Calculated properties

Formula  Space group  System  Functional  Remark  Result
NbRhAu  I4mm, No. 107  (110)-oriented surface, 4.7 Å film  DFT (r2SCAN)  -  avg. NN distance r_NN 2.518 Å; distance between the top and bottom atomic planes of the slab 2.713 Å; shortest nearest-neighbor distance 2.401 Å
HoNi4Au  F-43m, No. 216  -  hybrid DFT (HSE06)  doubtful: the cells may be in different spin or electronic states, so their differences needn't come from the stated change  mean density of states in a window of roughly ±0.4 eV centred on E_F 0.832 states/eV per atom; near-E_F spin polarization -80.79 %; largest local magnetic moment (spin contribution) 3.453 Bohr magnetons
ordered Mg0.2Cd0.4Hg0.4S  Imm2, No. 44  neutral vacancy on the mercury sublattice (VHg) (site 2 of 2), 30-atom cell  DFT (PBEsol)  doubtful  calculated largest energy gap near the Fermi level 0.887 eV
KNa2ScBr6  R3, No. 146  neutral vacancy on the bromine sublattice (VBr) (next to 1 Sc), 40-atom cell  DFT (PBEsol)  -  net spin magnetic moment per cell 1 Bohr magnetons; largest local magnetic moment (spin contribution) 0.278 Bohr magnetons
Hf2Si (dihafnium silicide)  -  film, in (10-10) orientation,, about 12 Å thick, with Ta for the outermost Hf  HSE12s  -  work function φ 4.16 eV
Pd2In  Pnma, No. 62  (010)-oriented surface, 10.4 Å film  MS-B86bl  doubtful: it includes the strain energy of another functional's geometry  surface energy per unit area 1.27 J/m2
Mg3La3Pd2In  P-62m, No. 189  -  hybrid DFT (HSE06)  doubtful: it includes the strain energy of another functional's geometry  E_f -0.62 eV/atom
TiFe2Al  P4/mmm, No. 123  -  SOGGA11  -  mean density of states in a window of roughly ±0.4 eV centred on E_F 1.064 states/eV per atom; near-E_F spin polarization -28.67 %; largest local magnetic moment (spin contribution) 0.359 Bohr magnetons
TaNb6  I4/mmm  neutral Ta vacancy, 35-atom cell, Ta-rich  hybrid DFT (HSE06)  doubtful: it includes the strain energy of another functional's geometry  energy of formation 2.97 eV
Sc2ZrAl6  P6/mmm  (10-10) surface, 19.9 Å film  SG4  -  work function φ 4.26 eV
Sr2Au3CuGa4  C222  neutral Au vacancy (4-fold site), 30-atom cell  r2SCAN+SOC  -  mean density of states in a window of roughly ±0.4 eV centred on E_F 0.424 states/eV per atom
Tl2GeSe3  P-1, No. 2  substitutional arsenic on the selenium site (AsSe) (site 2 of 3), 1 in 18  DFT (r2SCAN)  -  unit cell dimension a 6.936 Å; b 7.048 Å; cell parameter along the c axis 8.842 Å; d_avg (doped site to nearest atom) 2.367 Å; relative variation of the volume per atom -1.160 %
4H-lead diiodide  -  two-dimensional (2D) nanosheet, 2 layers  rev-vdW-DF2  -  IP 6.44 eV
Nb4B2SnP  P-6m2  neutral Sn interstitial, 32-atom cell, from the pure elements  LAK  doubtful: it includes the strain energy of another functional's geometry  energy of formation 8.67 eV
Sc4P3Te  P63/mmc, No. 194  substitutional sulfur on the phosphorus site (SP) (site 1 of 2), 1 in 18  hybrid DFT (HSE06)  -  mean density of states in a window of roughly ±0.4 eV centred on E_F 0.238 states/eV per atom
Ti6N2O  P-31m, No. 162  -  DFT (PBEsol)  without LO-TO splitting  ω_max(Γ) 589 cm-1
ordered Hf0.5Ti0.5Se2  P-3m1, No. 164  substitutional scandium on the hafnium site (ScHf), 1 in 6  rVV10  -  mean density of states in a window of roughly ±0.4 eV centred on E_F 0.339 states/eV per atom
AuCoF6  P-1, No. 2  two-dimensional (2D) nanosheet, 1 layer  DFT (r2SCAN)  -  electron affinity χ 7.28 eV
PbCdSnTe3  Imm2, No. 44  (010)-oriented surface, 9.4 Å film  BEEF-vdW  -  IP 4.55 eV
ScTiCu4Al2  I41/amd  (110) surface, 10.7 Å film  DFT (r2SCAN)  -  mean density of states in a window of roughly ±0.2 eV centred on E_F 0.496 states/eV per atom
KLaTi2O6  Imm2, No. 44  neutral vacancy on the lanthanum sublattice (VLa), 40-atom cell, from the pure elements  DFT (PBEsol)  -  energy of formation 11.50 eV
VCrRuGa  F-43m, No. 216  -  WC  doubtful  net magnetization 0.48 Bohr magnetons per atom
Y4Bi3  I-43d, No. 220  neutral vacancy on the yttrium sublattice (VY), 28-atom cell  DFT (r2SCAN)  -  average outward breathing displacement of the defect's nearest neighbours -0.030 Å; largest displacement magnitude among host-lattice atoms 0.253 Å
Ca2GaAl2  C2/m, No. 12  -  DFT (LDA)  doubtful: it includes the strain energy of another functional's geometry  E_f -0.37 eV/atom